DFT results

compound	space group	functional	remark	mixing energy relative to V3Ni2 and V3Pt2 in the I4/mmm structure [meV per atom]
V3NiPt	Cmcm	r2SCAN	doubtful: the cell and its end members may not have kept one structure	-27.66
V6NiPt3	Amm2	PET-OMat-S (machine-learned potential)	doubtful: a label or description may not fit the structure that was computed	-2.123